According to r²SCAN+rVV10, magnesium(0001)/yttrium oxyfluoride (0001) (rhombohedral oxyfluoride structure) (remark: this method failed a lab check: a work of adhesion's change between two substrates) has a separation work of 0.300 J/m^2, a work of adhesion (capped at twice the metal surface energy) of 0.298 J/m^2 and a contact angle θ of 123 degrees.
At the r²SCAN+rVV10 level, tetragonal tin(101) deposited on orthorhombic yttrium monosilicide (010) shows an ideal work of separation (W_sep) of 1.65 J/m^2, a minimum distance across the interface d_min of 3.10 angstrom and an interfacial contact potential of 1.72 eV.
At the r²SCAN+rVV10 level, cubic rubidium oxide (110) deposited on cubic Ca₃SnO(110), coincidence cell 3 shows an ideal work of separation (W_sep) of 1.10 J/m^2, a minimum distance across the interface d_min of 2.16 angstrom and an interface dipole of -1.54 eV.
According to r²SCAN+rVV10, I4/mcm Ta2B(101) on I41md NbAs(103) has an ideal work of separation (W_sep) of 3.35 J/m^2, a minimum distance across the interface d_min of 2.23 angstrom and an interfacial contact potential of -1.27 eV.
At the r²SCAN+rVV10 level, Pm-3m SrTiO3(110) on R-3 CaPtF6(01-12) shows an ideal work of separation (W_sep) of 1.06 J/m^2, a minimum distance across the interface d_min of 2.19 angstrom and an interface dipole of -0.287 eV.
According to r²SCAN+rVV10, cubic gold(100) deposited on tetragonal dimolybdenum boride (001), coincidence cell 2 has an ideal work of separation (W_sep) of 4.03 J/m^2, a minimum distance across the interface d_min of 2.80 angstrom and an interfacial contact potential of 0.373 eV.
At the r²SCAN+rVV10 level, P63/mmc MoSe2(0001) on Pnma SrGd2O4(100) shows an ideal work of separation (W_sep) of 0.396 J/m^2, a minimum distance across the interface d_min of 3.20 angstrom and an interface dipole of 0.628 eV.
According to r²SCAN+rVV10, cubic LaPt₂(111) deposited on rhombohedral PtCoO₂(0001) has an ideal work of separation (W_sep) of 5.14 J/m^2, a minimum distance across the interface d_min of 2.63 angstrom and an interfacial contact potential of -1.80 eV.
At the r²SCAN+rVV10 level, cubic TbHg(100) deposited on cubic HoHg(100), coincidence cell 4 shows an ideal work of separation (W_sep) of 3.02 J/m^2, a minimum distance across the interface d_min of 3.18 angstrom and an interfacial contact potential of 0.995 eV.
According to r²SCAN+rVV10, cubic dysprosium dihydride (111) deposited on tungsten(110) [Im3̄m] has an ideal work of separation (W_sep) of 2.71 J/m^2, a minimum distance across the interface d_min of 1.89 angstrom and an interfacial contact potential of -1.98 eV.
According to r²SCAN+rVV10, cubic gold(111) deposited on cubic beryllium sulfide (110) (remark: this method failed a lab check: work of separation) has an ideal work of separation (W_sep) of 0.473 J/m^2.
According to r²SCAN+rVV10, rhombohedral RbErO₂(101̄4) deposited on titanium dioxide (101) [I4₁/amd] has an ideal work of separation (W_sep) of 0.875 J/m^2, a minimum distance across the interface d_min of 1.77 angstrom and an interface dipole of -2.08 eV.
According to r²SCAN+rVV10, cubic titanium nitride (100) deposited on tetragonal Ca₄Sb₂O(001) (remark: this method failed a lab check: work of separation) has an ideal work of separation (W_sep) of 0.721 J/m^2.
According to r²SCAN+rVV10, Ir(001) on V2O5(001) (shcherbinaite structure) (remark: this method failed a lab check: a work of adhesion's change between two substrates) has a separation work of 1.09 J/m^2, a work of adhesion (capped at twice the metal surface energy) of 1.09 J/m^2 and a contact angle θ of 134 degrees.
At the r²SCAN+rVV10 level, tetragonal Ba₂HfS₄(001) deposited on cubic calcium telluride (100) shows an ideal work of separation (W_sep) of 0.455 J/m^2, a minimum distance across the interface d_min of 2.93 angstrom and an interface dipole of -0.856 eV.
At the r²SCAN+rVV10 level, cubic zinc sulfide (110) deposited on tetragonal thorium oxysulfide (001) shows an ideal work of separation (W_sep) of 0.237 J/m^2, a minimum distance across the interface d_min of 2.64 angstrom and an interface dipole of 0.419 eV.
At the r²SCAN+rVV10 level, F-43m LuNiSb(110) on Fm-3m PbSe(110) shows an ideal work of separation (W_sep) of 2.03 J/m^2, a minimum distance across the interface d_min of 2.49 angstrom and an interface dipole of 0.0618 eV.
At the r²SCAN+rVV10 level, trigonal hafnium ditelluride (0001) deposited on cubic V₃Ge(111) shows an ideal work of separation (W_sep) of 1.97 J/m^2, a minimum distance across the interface d_min of 2.64 angstrom and an interfacial contact potential of 0.846 eV.
At the r²SCAN+rVV10 level, cubic ScPd₃(100) deposited on tetragonal Ir₃Si(101) shows an ideal work of separation (W_sep) of 4.16 J/m^2, a minimum distance across the interface d_min of 2.46 angstrom and an interfacial contact potential of -0.866 eV.
According to r²SCAN+rVV10, cubic aluminum(100) deposited on cubic ScNiBi(100) (remark: this method failed a lab check: work of separation) has an ideal work of separation (W_sep) of 2.25 J/m^2.
According to r²SCAN+rVV10, hexagonal titanium(101̄0) deposited on orthorhombic Nb₃B₄(001) has an ideal work of separation (W_sep) of 4.75 J/m^2, a minimum distance across the interface d_min of 2.56 angstrom and an interfacial contact potential of -0.0810 eV.
At the r²SCAN+rVV10 level, cubic aluminum(110) deposited on tetragonal boron arsenate (100) (remark: this method failed a lab check: work of separation) shows an ideal work of separation (W_sep) of 1.57 J/m^2.
At the r²SCAN+rVV10 level, orthorhombic bismuth niobate (010) deposited on orthorhombic tantalum(V) nitride (110) shows an ideal work of separation (W_sep) of 0.968 J/m^2, a minimum distance across the interface d_min of 1.93 angstrom and an interface dipole of -1.97 eV.
According to r²SCAN+rVV10, P63/mmc Hf(10-10) on P21/c Ba2TiO4(010) (remark: this method failed a lab check: work of separation) has an ideal work of separation (W_sep) of 1.25 J/m^2.